Computed values

Formula & System & Functional & Remark & Shortest In–N distance around In (×4) [angstrom] & Spring constant along the In–N axis for each of the 4 nearest N atoms [eV/Å²] \\
\hline
c-boron nitride & B-site In, electrically neutral & HSE06 & from a small supercell, whose images affect the defect strongly & 1.90 & 27.9 \\